S3Se3Sn5Zn (R3, no. 146), on the lattice of Cd5ZnS3Se3 by r2SCAN meta-GGA -> softest optical mode frequency at q = 0 (negative if unstable) -71.65 cm⁻¹